Calculated properties

## m-HfO₂, complex formed by F at the O position and interstitial H, on the O site with 3 Hf neighbours at a mean 2.08 Å, net spin 1 μB at charge +1 and 0 μB at charge 0, in a metastable form at charge 0
r2SCAN results
remark: one charge is never the lowest (negative U); such values missed their lab check
reorganisation energy λ for q = +1, starting at the q = 0 equilibrium geometry: 0.52 eV

## InGaZnO₄ [#10], N at the O position, with its cations ordered, on the O site with 2 Ga + 2 Zn neighbours at a mean 1.99 Å, net spin 2 μB at charge +3 and 1 μB at charge +2
r2SCAN results
remark: one charge is never the lowest (negative U); the spin is unsure; from an extrapolated curve; such values missed their lab check
reorganisation energy λ for q = +3, starting at the q = +2 equilibrium geometry: 0.99 eV
HR factor, q = +3, starting at the q = +2 geometry: 41

## α-quartz SiO₂ [#154], Cr at the Si position, net spin 2 μB at charge 0 and 3 μB at charge -1
r2SCAN results
remark: such values missed their lab check
reorganisation energy λ for q = 0, starting at the q = -1 equilibrium geometry: 1.49 eV
HR factor, q = 0, starting at the q = -1 geometry: 50
effective phonon energy ħΩ in charge state 0, along the 0/-1 configuration coordinate: 25 meV
reorganisation energy λ for q = -1, starting at the q = 0 equilibrium geometry: 1.51 eV
HR factor, q = -1, starting at the q = 0 geometry: 46
effective phonon energy ħΩ in charge state -1, along the 0/-1 configuration coordinate: 27 meV

## β-Si₃N₄ [#176], Mn at the Si position, net spin 3 μB at charge 0 and 4 μB at charge -1
r2SCAN results
remark: such values missed their lab check
reorganisation energy λ for q = 0, starting at the q = -1 equilibrium geometry: 0.71 eV
HR factor, q = 0, starting at the q = -1 geometry: 10
effective phonon energy ħΩ in charge state 0, along the 0/-1 configuration coordinate: 58 meV
reorganisation energy λ for q = -1, starting at the q = 0 equilibrium geometry: 0.77 eV
HR factor, q = -1, starting at the q = 0 geometry: 11
effective phonon energy ħΩ in charge state -1, along the 0/-1 configuration coordinate: 59 meV

## wurtzite GaN [P63mc], Pb on Ga's site, net spin 0 μB at charge +1 and 1 μB at charge 0
HSE06 results
remark: from an extrapolated curve; such values missed their lab check
reorganisation energy λ for q = 0, starting at the q = +1 equilibrium geometry: 0.62 eV
HR factor, q = 0, starting at the q = +1 geometry: 10

## monoclinic ZrO₂ [#14], Re at the Zr position, net spin 0 μB at charge -3 and 1 μB at charge -4, in a metastable form at charge -3
HISS results
remark: one charge is never the lowest (negative U); a lower electronic state was found; such values missed their lab check
reorganisation energy λ for q = -3, starting at the q = -4 equilibrium geometry: 1.03 eV
HR factor, q = -3, starting at the q = -4 geometry: 26
effective phonon energy ħΩ in charge state -3, along the -3/-4 configuration coordinate: 33 meV
reorganisation energy λ for q = -4, starting at the q = -3 equilibrium geometry: 1.04 eV
HR factor, q = -4, starting at the q = -3 geometry: 26
effective phonon energy ħΩ in charge state -4, along the -3/-4 configuration coordinate: 34 meV

## 4H-SiC, complex formed by Ti at the Si position and a vacant C site, on the hexagonal site of C and the quasi-cubic site of Si, net spin 0 μB at charge +2 and 1 μB at charge +1
HISS results
remark: such values missed their lab check
reorganisation energy λ for q = +2, starting at the q = +1 equilibrium geometry: 0.46 eV
HR factor, q = +2, starting at the q = +1 geometry: 9.6
effective phonon energy ħΩ in charge state +2, along the +2/+1 configuration coordinate: 42 meV
reorganisation energy λ for q = +1, starting at the q = +2 equilibrium geometry: 0.45 eV
HR factor, q = +1, starting at the q = +2 geometry: 9.5
effective phonon energy ħΩ in charge state +1, along the +2/+1 configuration coordinate: 41 meV

## c-Si, complex formed by substitutional Au and interstitial H, net spin 2 μB at charge 0 and 1 μB at charge -1
HSE06 results
remark: the spin is unsure; such values missed their lab check
reorganisation energy λ for q = 0, starting at the q = -1 equilibrium geometry: 0.19 eV
reorganisation energy λ for q = -1, starting at the q = 0 equilibrium geometry: 0.18 eV